Simulation summary

rev-vdW-DF2 on r2SCAN+rVV10 geometries gives the reaction Si-O + CH3OH → Si-OCH3 + H-O of one molecule with one Si-O bond in amorphous silicon oxycarbide with 9% C and no H (modelled as Si42C10O64) (at one 1.66 Å bond picked as typical, with the attacked Si bonded to 3 O and 1 C, and the leaving O to 2 Si at an angle of 129° to the bond) (remark: not checked against measurements; the glass is a bond-switching model) an energy of the molecular precursor state relative to the gas-phase molecule plus the empty glass of -0.59 eV. RPBE gives the O-vacancy pair (O_i–V_Al) in Al4Ca (I4/mmm) (vacancy on the 4e Al site, in a hole beside the vacant site) (remark: not checked against measurements) a ΔE_f relative to the most stable O site (Al-rich limit set by E_f = 0 for a native defect) of 0.40 eV, a ΔE_f relative to the most stable O site (Ca-rich limit set by E_f = 0 for a native defect) of 0.05 eV and a ΔE_f relative to the most stable O site (midpoint chemical potentials) of 0.08 eV.